compound  space group  case  functional  remark  result
monoclinic La2PPt8  Cm, monoclinic  neutral La-on-Pt antisite defect (La_Pt) (site 2 of 5), supercell of 33 atoms  SCAN+rVV10  -  electronic density of states near the Fermi level (within about 0.4 eV) 0.473 states/eV per atom
Cr3Si-type Mo3Pt  -  Sn substituting for Pt (Sn_Pt), 1 of 8 replaced  LDA  -  electronic density of states near the Fermi level (within about 0.4 eV) 0.946 states/eV per atom
tetragonal Ni6SiV  P4/mmm, tetragonal  neutral Ni-on-Si antisite defect (Ni_Si), supercell of 32 atoms  r²SCAN+rVV10  -  electronic density of states near the Fermi level (within about 0.4 eV) 0.781 states/eV per atom; near-EF spin polarization -9.96 %; M_tot per cell 1.104 μB; largest local spin magnetic moment μ_spin 0.735 μB
monoclinic As2Pd7Sb2Zn  C2/m, monoclinic  Al substituting for Zn (Al_Zn), 1 of 4 replaced  PBEsol  -  electronic density of states near the Fermi level (within about 0.4 eV) 0.439 states/eV per atom
2H-tantalum(IV) selenide  -  -  optB88-vdW  -  electronic density of states near the Fermi level (within about 0.4 eV) 0.659 states/eV per atom
Pt9ZnSn2  P4/mmm  Bi substituting for Sn, 1 in 8  HSE06  -  electronic density of states near the Fermi level (within about 0.4 eV) 0.406 states/eV per atom
monoclinic Mo3NbS3Se5  Cm, monoclinic  -  GFN1-xTB (tight binding)  doubtful: it relaxed to a cell whose proportions differ from the given one's by over 8%  electronic density of states near the Fermi level (within about 0.4 eV) 0.407 states/eV per atom
orthorhombic Co4Ge2Si2Zr3  Immm, orthorhombic  neutral Co-on-Ge antisite defect (Co_Ge), supercell of 33 atoms  optB88-vdW  -  electronic density of states near the Fermi level (within about 0.4 eV) 0.789 states/eV per atom
cubic Cu4PtTa  F-43m, cubic  Ni substituting for Cu (Ni_Cu), 6.25% Ni substitution  HISS  doubtful: the average over energy may be far from the value at the Fermi level itself, and can even change the other way  electronic density of states near the Fermi level (within about 0.4 eV) 0.310 states/eV per atom
tetragonal Fe3Ni5Pt2  P4/mmm, tetragonal  -  HSE06  -  electronic density of states near the Fermi level (within about 0.4 eV) 0.427 states/eV per atom; near-EF spin polarization -45.03 %; largest local spin magnetic moment μ_spin 3.383 μB
trigonal AlAs4In5N2  P3m1, trigonal  neutral H interstitial (H_i), supercell of 36 atoms  LDA  -  electronic density of states near the Fermi level (within about 0.4 eV) 0.128 states/eV per atom
orthorhombic Ba4I2SeTe  Cmmm, orthorhombic  -  LDA  -  electronic density of states near the Fermi level (within about 0.4 eV) 0.438 states/eV per atom